{"formula": "CuFeSr2O4", "sg": "Amm2, #38", "case": "superlattice with a 1 + 1 repeat", "xc": "AM05+U", "DOS within ~0.4 eV of EF [states/eV per atom]": 0.120, "spin polarization P close to the Fermi level [%]": 16.41, "largest local magnetic moment (spin contribution) [Bohr magnetons]": 3.637}
{"formula": "SnCdCuAgSe2S2", "sg": "P-4, #81", "case": "superlattice with a 2 + 2 repeat", "xc": "MACE-MPA-0 (machine-learned potential)", "average volume per atom [Å³/atom]": 25.3}